{"compound": "tetragonal Mg5Se2Te3", "space_group": "I-4m2, tetragonal", "system": "+0.8% uniaxial strain along [001]", "method": "r²SCAN", "lowest optical phonon frequency at Γ (imaginary shown as negative) [cm-1]": 42.17, "ε_∞ (isotropic average)": 4.735, "directionally averaged long-wavelength refractive index": 2.176, "birefringence (n_e − n_o)": 0.005}
{"compound": "tetragonal Pt2ZrSr", "space_group": "P4/mmm, tetragonal", "method": "HSE06", "lowest optical phonon frequency at Γ (imaginary shown as negative) [cm-1]": 69.40}
{"compound": "cubic In2Ag", "space_group": "Fm-3m, cubic", "system": "on the lattice of CuIn2", "method": "r²SCAN", "lowest optical phonon frequency at Γ (imaginary shown as negative) [cm-1]": 140.9}
{"compound": "θ-tantalum nitride", "system": "+1.5% biaxial strain in the (10-10) plane", "method": "HSE06", "lowest optical phonon frequency at Γ (imaginary shown as negative) [cm-1]": 507.5}
{"compound": "rhombohedral Bi2ZnK2Cs2", "space_group": "R-3m, rhombohedral", "method": "r²SCAN", "lowest optical phonon frequency at Γ (imaginary shown as negative) [cm-1]": 20.61}
{"compound": "orthorhombic Pd3Cs2Se4", "space_group": "Fmmm, orthorhombic", "method": "r²SCAN", "lowest optical phonon frequency at Γ (imaginary shown as negative) [cm-1]": 46.56}
{"compound": "tetragonal Pb4CGe3", "space_group": "P-4m2, tetragonal", "system": "-1.5% biaxial strain in the (001) plane", "method": "MACE-MPA-0 (machine-learned potential)", "lowest optical phonon frequency at Γ (imaginary shown as negative) [cm-1]": 32.64}
{"compound": "Ti3RuCu4", "space_group": "P4/mmm", "method": "PBEsol", "lowest optical phonon frequency at Γ (imaginary shown as negative) [cm-1]": 92.68}